Simulation summary

Q: What does r2SCAN+U give for monoclinic Mn₂Fe₂OsF₁₅ in P2₁/c, no. 14?
A: The shear modulus is 21 GPa and the Young's modulus is 47 GPa.